Computed values

| formula | space group | system | theory | remark | me* [m0] | expt. |
|---|---|---|---|---|---|---|
| TiSiO4 | F-43m | - | LDA+U | - | 4.87 | - |
| BaCaHf2O6 | I4mm | - | mBJ | - | 0.74 | - |
| Sc4In3YN8 | Pm | +1.6% biaxial strain in the (001) plane, other dimensions held | DFT-r2SCAN | - | 0.47 | - |
| MgCd2BeS4 | P3m1 | - | DFT-PBE | - | 0.21 | - |
| ordered SnSe0.75Te0.25 | P4mm | lattice parameters set to Pb4Se3Te values | rev-vdW-DF2 | doubtful: the gap is so narrow that the bands may be inverted | 0.17 | - |
| HfTeO4 | Cmmm | - | DFT-PBE | doubtful | 0.45 | - |
| Ba2HfZrO6 | P4/mmm | - | DFT-PBE | - | 0.51 | - |
| CuGaSTe | I2_12_12_1 | under biaxial strain of -0.8% in the (010) plane | DFT-PBE | doubtful: the gap is so narrow that the bands may be inverted | 0.05 | - |
| MgZn5O6 | P3m1 | +2% (0001) biaxial strain, out-of-plane dimension fixed | DFT-PBEsol | doubtful: the differences between the cells may be largely numerical noise or rounding | 0.17 | - |
| NiSb2F12 | P-1 | - | mBJ | - | 1.18 | - |
| CdS | P6_3mc | under biaxial strain of +0.5% in the (10-10) plane | DFT (LDA) | - | 0.10 | unstrained CdS (hexagonal, P63mc): electron mass 0.21 m_e |
| ordered Hf0.75Zr0.25O2 | P-42m | -3% [001] uniaxial strain, lateral dimensions fixed | DFT-PBEsol | - | 0.76 | - |
| K3TaNb2O9 | Cm | - | DFT-PBEsol | - | 0.51 | - |
| InAlO3 | R3 | - | DFT-PBE | - | 0.27 | - |
| Pb2SnTiO6 | R3m | - | DFT-PBEsol | - | 0.85 | - |
| Ga5AlP6 | Cm | under biaxial strain of +1% in the (001) plane | DFT-PBEsol | doubtful | 0.35 | - |
| Mo4S6SeTe | Pm | P = 4 GPa | GLLB-SC | - | 0.67 | - |
| Ga2InN3 | P-3m1 | - | DFT (LDA) | doubtful: the gap is so narrow that the bands may be inverted | 0.22 | - |
| Hf2ZrS6 | R-3 | +1.5% biaxial strain in the (0001) plane | DFT-PBE | - | 0.67 | - |
| Cs2PbGeI6 | Fm-3m | +3% (001) biaxial strain, out-of-plane dimension fixed | vdW-DF-cx | - | 0.13 | - |
| YSc2GaN4 | I-4m2 | - | DFT-PBE | - | 0.28 | - |
| MoSTe | - | two-dimensional crystal, uniaxial strain εxx = +2%, x ∥ shortest lattice vector | DFT-PBE | - | 0.66 | - |
| KBiTi2O6 | Fm-3m | P = 2 GPa | GLLB-SC | - | 0.38 | - |
| HfTiO4 | R-3m | at 10 GPa | DFT-PBEsol | - | 0.89 | - |